DFT results

Within the study of adsorption in HSE06+D4 (starting from r2SCAN's structures), a (0001)-oriented surface of B12Hg2Ta3Ti4 in No. 164 is found to have an energy of adsorption of oxygen from D4-corrected HSE06 of 2.42 eV.

Within r2SCAN+rVV10, a (001)-oriented surface of Ag2HgS3SnTe in No. 8 (remark: may be polar) is found to have a surface energy γ of 0.83 J m-2.

A (110)-oriented surface of HfRu8Si7 in No. 221 (slab: large) was studied in RPBE, where its ΔE_C (RPBE) equals 2.42 eV, its ΔE_O (RPBE) equals -0.69 eV and its RPBE adsorption energy difference E_ads(C) − E_ads(O) equals 3.11 eV.

Within r2SCAN+U, Ba2FNi8O31Sr2V8 in No. 1 is found to have a bulk modulus B0 of 98 GPa.

Within DFT-r2SCAN, KSr3Pb3Cl13 in R3 is found to have a D_calc of 3.77 g/cm³, an E_compound − E_competing phases of 32 meV atom⁻¹ and an atomisation energy per atom of 3.69 eV per atom.

Within DFT-r2SCAN, CsGaTeS in Cc is found to have a magnetic moment per atom of 0.00 Bohr magnetons per atom.

Within DFT-r2SCAN, B3W2 in No. 62 is found to have a modulus of elasticity in shear of 264 GPa and a Young's modulus (Y) of 631 GPa.

La2O9Ti3 in No. 140 was studied in DFT-r2SCAN, where its mean atomic volume equals 12.6 A^3/atom.

A (0001)-oriented surface of K2S9Sc6 in No. 162 was studied in DFT-r2SCAN, where its electron work function equals 2.47 eV.

O2Si in No. 19 was studied in DFT-r2SCAN, where its D_calc equals 2.22 g/cm³, its E_compound − E_competing phases equals 10 meV atom⁻¹ and its atomisation energy per atom equals 6.46 eV per atom. Experiment gives O2Si (amorphous, fused quartz fiber) a density of 2.2 g/cm³. Experiment gives O2Si (α) a cohesive energy of 1851 kJ/mol, or 6.395 eV per atom (0 K, from formation enthalpies).

Within DFT-r2SCAN, the (010) surface of BaLa4NiS4 in Cmcm (no spin) is found to have a surface energy γ of 0.32 J m-2.

Within DFT-r2SCAN, a (211)-oriented surface of AgAl2 in No. 225 is found to have an electron work function of 4.07 eV.

PdPt3S4Sn4 in No. 2 was studied in r2SCAN+rVV10, where its D_calc equals 9.13 g/cm³, its E_compound − E_competing phases equals 14 meV atom⁻¹ and its atomisation energy per atom equals 4.72 eV per atom.

Within r2SCAN+U, Ca4Fe14O25 in No. 155 is found to have a maximum magnetic moment on an individual atom of 3.97 Bohr magnetons, a μ0M of 0.47 T and a FM stabilisation energy against the most favourable competing order of -169 meV per magnetic atom.

Within DFT-r2SCAN, KMg12O10F5 in P4/mmm is found to have a formation enthalpy of -3.14 eV per atom.

O8Si7Sr24Y in No. 6 was studied in r2SCAN+rVV10 (remark: the magnetic order is undecided), where its magnetic moment per atom equals 0.12 Bohr magnetons per atom.

Within DFT-r2SCAN, C3Hf2W in No. 194 is found to have a modulus of elasticity in shear of 216 GPa and a Young's modulus (Y) of 520 GPa.

Within DFT-r2SCAN, NaTi6Ta4V3NS25 in P3 is found to have a formation enthalpy of -1.32 eV per atom.

Ni2InSb in Pmma was studied in DFT-HSE06, where its calculated energy gap equals 0.00 eV.

Within DFT-r2SCAN, Al12O19Sr in No. 194 is found to have a hole polaron level above the VBM of 2.35 eV and an EST (hole) of 0.85 eV.

Within DFT-PBEsol, β-BW in No. 63 is found to have a D_calc of 15.75 g/cm³ and an electronic density of states at the Fermi level N(EF) of 0.41 per eV per atom. When it is measured, the density is 16 g/cm³ (β).

Within DFT-r2SCAN, Al3MgScV2 in No. 187 is found to have a maximum magnetic moment on an individual atom of 1.86 Bohr magnetons, a μ0M of 0.00 T, an absolute spin polarisation at the Fermi level of 0.00 % and a FM stabilisation energy against the most favourable competing order of -192.7 meV per magnetic atom.

Within RPBE, a (10-10)-oriented surface of As6Cu12Pd5 in No. 157 is found to have a RPBE molecular adsorption energy of O2 of -0.75 eV.

Within DFT-r2SCAN, Al4C4Hf in No. 186 is found to have an E_compound − E_competing phases of 21 meV atom⁻¹.